aqueous-phase Al–O bond scission by HF2⁻ in the aluminum silicate model cluster [Al(OH)3-OSi(OH)3]⁻ (3 extra explicit H2O, [etchant] = 1 M, incoming ligand coordinates to the metal first) was studied in PBE0-D3(BJ)/SMD//B3LYP-D4 (remark: this method missed its lab check; continuum solvation is poor at so high a charge; includes the metal's uptake of water; the metal may hold too few waters; forms with a further bridge, which can be much lower, were left out), where its ΔG‡(TS1) vs. separated reactants (Al–F formation + H transfer, 25 °C) equals 30.8 kJ mol⁻¹ and its Gibbs free energy of TS2 (Al–F bond formation) relative to the separated reactants at 25 °C equals -9.0 kJ mol⁻¹.